[r2SCAN ΔSCF] MgO (Fm-3m), B on Mg's site next to Sc on Mg's site, charge 0, atom: B with 2 O at 1.47 to 1.50 Å and 2 Mg at 2.51 to 2.53 Å, part of the defect (remark: such values missed their lab check, which had only other elements): B 1s core-level binding energy shift relative to substitutional B on the Mg site in charge state +1 = -3.78 eV, initial-state component of the B 1s XPS chemical shift, referenced to boron substituting for magnesium in the +1 charge state = -2.72 eV, final-state screening term in ΔE_B(B 1s) relative to B_Mg(q = +1) = -1.06 eV